DFT results

Compound; Symmetry; Case; Theory; Remark; Result
molybdenum monocarbide (MoC); P-6m2; Mg in solid solution, rich limits from the elemental reference phases or the onset of spontaneous vacancy formation, neglecting secondary compound phases; optB86b-vdW on r²SCAN geometries; the same calculation in r2SCAN missed its lab check; "Mo-rich equilibrium activation enthalpy of diffusion via V_Mo, with its most stable site as the zero of energy 8.48 eV; activation energy for Mo-vacancy-mediated diffusion at equilibrium under C-rich conditions, referenced to the most stable site 8.03 eV"
Mo3Si; Pm-3n; dissolved Pd, rich limits set by the pure elements or spontaneous vacancies, ignoring other compounds; RPBE on r²SCAN geometries; "the same calculation in r2SCAN missed its lab check; this route is in doubt"; "Mo-rich equilibrium activation enthalpy of diffusion via V_Mo, with its most stable site as the zero of energy 4.96 eV; activation energy for Mo-vacancy-mediated diffusion at equilibrium under Si-rich conditions, referenced to the most stable site 3.37 eV"
molybdenum phosphide (MoP); P-6m2; W in solid solution, rich limits from the elemental reference phases or the onset of spontaneous vacancy formation, neglecting secondary compound phases; PBEsol on r²SCAN geometries; "the same calculation in r2SCAN missed its lab check; this route is in doubt"; "Mo-rich equilibrium activation enthalpy of diffusion via V_Mo, with its most stable site as the zero of energy 6.79 eV; activation energy for Mo-vacancy-mediated diffusion at equilibrium under P-rich conditions, referenced to the most stable site 5.27 eV"
Mo2C; Pbcn; dissolved Sb, rich limits set by the pure elements or spontaneous vacancies, ignoring other compounds; RPBE on r²SCAN geometries; "the same calculation in r2SCAN missed its lab check; this route is in doubt"; "Mo-rich equilibrium activation enthalpy of diffusion via V_Mo, with its most stable site as the zero of energy 4.46 eV; activation energy for Mo-vacancy-mediated diffusion at equilibrium under C-rich conditions, referenced to the most stable site 4.18 eV"
molybdenum disilicide (MoSi2); I4/mmm; Rh in solid solution, rich limits from the elemental reference phases or the onset of spontaneous vacancy formation, neglecting secondary compound phases; RPBE on r²SCAN geometries; "the same calculation in r2SCAN missed its lab check; may not be converged with the cell's size; this route is in doubt"; "Mo-rich equilibrium activation enthalpy of diffusion via V_Mo, with its most stable site as the zero of energy 9.00 eV; activation energy for Si-vacancy-mediated diffusion at equilibrium under Mo-rich conditions, referenced to the most stable site 2.51 eV; activation energy for Mo-vacancy-mediated diffusion at equilibrium under Si-rich conditions, referenced to the most stable site 7.62 eV; Si-rich equilibrium activation enthalpy of diffusion via V_Si, with its most stable site as the zero of energy 5.27 eV"
MoN; Pnma; dissolved Sn, rich limits set by the pure elements or spontaneous vacancies, ignoring other compounds; r²SCAN; "this method missed its lab check; the perfect host can distort, which makes this less sure; this route is in doubt"; "Mo-rich equilibrium activation enthalpy of diffusion via V_Mo, with its most stable site as the zero of energy 2.88 eV; activation energy for Mo-vacancy-mediated diffusion at equilibrium under N-rich conditions, referenced to the most stable site 1.86 eV"